First-principles data

[HSE12s] Hf2TaC2N [P3m1]: DOS within ~0.2 eV of EF = 0.215 states/eV per atom
[HISS] In2PdLa, (001)-oriented film, thickness of about 11 Å, with substitution of the outermost In by Sn: DOS within ~0.2 eV of EF = 0.444 states/eV per atom
[hybrid DFT (HSE06)] Co2Sc3Si4 [C2/m], (010) face, slab thickness = 3.9 Å: DOS within ~0.2 eV of EF = 0.357 states/eV per atom
[DFT (PBEsol)] ZnCoFe, (110)-oriented film, thickness of about 10 Å, with substitution of the outermost Co by Ni: DOS within ~0.2 eV of EF = 0.730 states/eV per atom, spin polarization around the Fermi energy = -42.59 %, maximum site-projected spin moment = 2.710 μ_B
[DFT (PBEsol)] CrHf2Si2 [P4/mbm], (100) face, slab thickness = 9.6 Å: DOS within ~0.2 eV of EF = 0.617 states/eV per atom, spin polarization around the Fermi energy = -26.56 %, maximum site-projected spin moment = 2.131 μ_B
[r2SCAN+D3(BJ)] ZrHfN2 [Pmmn]: DOS within ~0.2 eV of EF = 0.262 states/eV per atom
[DFT (PBEsol)] BiPd2Ca2 [P4/mbm], (100) face, slab thickness = 7.8 Å (remark: doubtful): DOS within ~0.2 eV of EF = 0.386 states/eV per atom
[DFT (r2SCAN)] hafnium disilicide [P6_222], (0001) face, slab thickness = 11.3 Å (remark: doubtful): DOS within ~0.2 eV of EF = 0.372 states/eV per atom